Simulation summary

| formula | case | functional | remark | log10 of the net rate per site in s⁻¹, ignoring competing reactions (150 °C) | log10 of the net rate per site in s⁻¹, ignoring competing reactions (250 °C) | log10 of the net rate per site in s⁻¹, ignoring competing reactions (350 °C) |
|---|---|---|---|---|---|---|
| methylated a-SiO2 (SiOCH model) with 2.8 Si-CH3 and 1.4 OH per nm² | reaction O-H* + Ru(chd)(CO)3 → O-Ru(CO)3(chd·H)* (Ru(chd)(CO)3 = tricarbonyl(1,3-cyclohexadiene)ruthenium) at a full inhibitor layer of acetic acid (bound by AcOH + OH* → C2H3O2* + H2O; 0.7 per nm²), supercell area 1.45 nm², p_gas = 10 Pa | transition-state theory on r²SCAN+rVV10 | not checked against measurements; a higher saddle may lie on the way; an unconfirmed saddle; one patch of a glass that a learned potential made; the product can fall back, so it assumes a further step that takes 1 s; the slab may have a lower form; with estimated vibrations | -39.2 | -34.7 | -31.7 |